Simulation summary

HSE06 (relaxed in HSE06) + transition-state theory with r²SCAN prefactors predicts that an O vacancy in amorphous InGaZnO4 of low density (4.75 g/cm³) (168-atom sample no. 3) (remark: a learned potential made the glass; not checked against measurements) has a log10 of the defect's diffusivity in cm²/s (at 100 °C, Fermi level at the conduction band minimum, with trapping at charge 0) of -27.1, a log10 of the defect's diffusivity in cm²/s (at 200 °C, Fermi level at the conduction band minimum, with trapping at charge 0) of -21.3, a log10 of the defect's diffusivity in cm²/s (at 300 °C, Fermi level at the conduction band minimum, with trapping at charge 0) of -17.5 and a log10 of the defect's diffusivity in cm²/s (at 400 °C, Fermi level at the conduction band minimum, with trapping at charge 0) of -14.9.